{"compound": "Hf4NbC5", "space_group": "C2/m", "system": "neutral carbon vacancy defect (site 1 of 3), 30 atoms/cell", "method": "r²SCAN", "average outward displacement of the defect's nearest neighbors [Å]": 0.102, "largest displacement of a host atom [Å]": 0.102}
{"compound": "Y2AuP2O", "space_group": "C2/m", "method": "r²SCAN", "near-Fermi-level density of states (DOS, window half-width ≈ 0.4 eV) [states/eV per atom]": 0.082}
{"compound": "gamma-germanium selenide", "space_group": "P63mc", "system": "gold on the germanium site (site 1 of 2), 1-in-16 replacement", "method": "MACE-MPA-0 (machine-learned potential)", "remark": "doubtful: it includes the strain energy of another functional's geometry", "substitution energy [eV]": 0.78}
{"compound": "YNi2Zn4", "space_group": "I4/mmm", "system": "(101) surface, 11.7 Å film", "method": "r²SCAN", "⟨d_NN⟩ [Å]": 2.503, "geometric slab thickness excluding atomic radii [Å]": 10.52, "minimum interatomic distance [Å]": 2.433}
{"compound": "BaMg2Au2", "space_group": "I4/mmm", "system": "neutral gold interstitial, 25-atom host supercell, chemical potentials taken from the elemental phases", "method": "r²SCAN", "E_f [eV]": 0.75}
{"compound": "Nb4O5", "space_group": "P42/nmc", "method": "HSE", "near-Fermi-level density of states (DOS, window half-width ≈ 0.4 eV) [states/eV per atom]": 0.174}
{"compound": "Ca2PtAu", "space_group": "P4/mmm", "method": "HSE", "remark": "doubtful: it includes the strain energy of another functional's geometry", "enthalpy of formation [eV atom⁻¹]": -0.82}
{"compound": "Cu2AgAsS4", "space_group": "C2", "method": "GGA-PBEsol", "near-Fermi-level density of states (DOS, window half-width ≈ 0.4 eV) [states/eV per atom]": 0.261, "excess enthalpy over a mechanical mixture of I-42m Cu3AsS4 and I-42m Ag3AsS4 [meV per atom]": 18.67}
{"compound": "SrCaNF", "space_group": "R3m", "method": "r2SCAN+SOC", "CBM effective mass [m0]": 0.42}
{"compound": "CaRhSn2", "system": "(001)-oriented film, thickness t ≈ 15 Å", "method": "SCAN+rVV10", "remark": "doubtful", "near-Fermi-level density of states (DOS, window half-width ≈ 0.2 eV) [states/eV per atom]": 0.413}
{"compound": "IrCu(010) surface", "space_group": "C2/m", "system": "d_slab = 8.0 Å", "method": "r2SCAN+SOC", "remark": "doubtful: it includes the strain energy of another functional's geometry", "E_surf [J m-2]": 2.20}
{"compound": "Mg2MnGaN4", "space_group": "Pmn21", "method": "GGA-PBEsol", "Debye temperature Θ_D from the average sound velocity [K]": 566.1}
{"compound": "montebrasite (LiHAlPO5)", "system": "silicon on the aluminum site (site 1 of 2), 1-in-4 replacement", "method": "GGA-PBEsol", "substitution energy [eV]": 5.24}
{"compound": "Ba2PtAs2", "space_group": "C2/m", "method": "GGA-PBEsol", "near-Fermi-level density of states (DOS, window half-width ≈ 0.4 eV) [states/eV per atom]": 0.451}
{"compound": "Sc6Al2O", "space_group": "Fm-3m", "system": "selenium on the oxygen site, 1-in-4 replacement", "method": "BEEF-vdW", "near-Fermi-level density of states (DOS, window half-width ≈ 0.4 eV) [states/eV per atom]": 1.023}
{"compound": "potassium dithiomolybdate(001) surface", "space_group": "C2/c", "system": "d_slab = 4.1 Å", "method": "r2SCAN+rVV10", "E_surf [J m-2]": 0.25}
{"compound": "SnGe7C2", "space_group": "I-4m2", "method": "PET-OMAD-S (machine-learned potential)", "enthalpy of formation [eV atom⁻¹]": 0.48}
{"compound": "RuAgCu2", "system": "(11-20)-oriented film, thickness t ≈ 8 Å", "method": "HISS", "net magnetic moment μ [μ_B/atom]": 0.39}
{"compound": "KSrRhH6", "space_group": "F-43m", "system": "Pt substituting for Rh, 1 in 8", "method": "WC", "remark": "doubtful: the moment doesn't fit the electron count, so bands are partly filled on this k-mesh", "total spin moment m_s of the cell [μ_B]": 0.670, "largest on-site spin moment [μ_B]": 0.052}
{"compound": "VZn8", "space_group": "I4/mmm", "method": "r²SCAN", "near-Fermi-level density of states (DOS, window half-width ≈ 0.4 eV) [states/eV per atom]": 0.399, "near-E_F spin polarization [%]": 21.31, "largest on-site spin moment [μ_B]": 1.968}
{"compound": "SrCaSeS3", "space_group": "Aem2", "method": "SevenNet-l3i5 (machine-learned potential)", "Voigt–Reuss–Hill shear modulus [GPa]": 23.02, "Young's modulus (Voigt–Reuss–Hill average) [GPa]": 58.85, "maximum zone-centre vibrational frequency of the computational cell [cm^-1]": 402.6, "excess enthalpy over a mechanical mixture of P4/nbm SrCaSe4 and P4/nbm SrCaS4 [meV per atom]": 12.35, "VRH Poisson's ratio": 0.278, "aggregate compressional wave velocity V_P [km s⁻¹]": 4.587}
{"compound": "CoAgAl2(10-10) surface", "space_group": "P-3m1", "system": "d_slab = 9.8 Å", "method": "EAM (force field)", "E_surf [J m-2]": 1.09}
{"compound": "TlCdAsBr6", "space_group": "P312", "system": "(11-20) surface, 6.9 Å film", "method": "r²SCAN", "conduction band minimum below the vacuum level [eV]": 3.85}
{"compound": "ZrSHCl", "space_group": "R3m", "system": "neutral zirconium vacancy defect, 28-atom host supercell, chemical potentials taken from the elemental phases", "method": "PET-OMat-S (machine-learned potential)", "remark": "doubtful: it includes the strain energy of another functional's geometry", "E_f [eV]": 5.34}
{"compound": "Zn3N2", "space_group": "Ia-3", "system": "Ge substituting for N (site 1 of 2), 1 in 16", "method": "r²SCAN", "lattice parameter along the a axis [Å]": 9.871, "mean dopant–neighbour distance over the 6 closest atoms [Å]": 2.438, "per-atom volume change ΔV/V_0 [%]": 4.771}
{"compound": "AgZn2GaSe4", "space_group": "I-42m", "method": "HSE", "computed max. energy gap near E_F [eV]": 1.846, "computed energy of the lowest unoccupied state relative to the highest occupied state [eV]": 1.846}
{"compound": "orthorhombic barium disilicide", "space_group": "Pnma", "system": "sodium on the silicon site (site 2 of 3), 1-in-16 replacement", "method": "GGA-PBEsol", "total spin moment m_s of the cell [μ_B]": 0.990, "largest on-site spin moment [μ_B]": 0.088}
{"compound": "SrMg2CrN4", "space_group": "Pmn21", "system": "oxygen on the nitrogen site (site 1 of 3), 1-in-16 replacement", "method": "HSE", "substitution energy [eV]": -3.24}
{"compound": "scheelite gadolinium vanadate(001) surface", "system": "d_slab = 5.6 Å", "method": "BEEF-vdW", "remark": "doubtful: it includes the strain energy of another functional's geometry", "E_surf [J m-2]": 0.62}
{"compound": "La2AuZnSi2(11-20) surface", "space_group": "P-6m2", "system": "d_slab = 4.3 Å", "method": "r²SCAN", "E_surf [J m-2]": 1.24}
{"compound": "monoclinic Cu2SiS3", "system": "molybdenum on the silicon site, 1-in-6 replacement", "method": "GGA-PBEsol", "substitution energy [eV]": 1.27}
{"compound": "La2Au(001) surface", "space_group": "Pnma", "system": "d_slab = 14.1 Å", "method": "r2SCAN+SOC", "computed E_g [eV]": 0.00}